Simulation summary

The (100) surface of Ru2CuAl3 (P4/nmm) (10.6 Å film) was studied in LDA (remark: doubtful), where its average DOS within approximately ±0.2 eV of the Fermi level equals 0.423 states/eV per atom.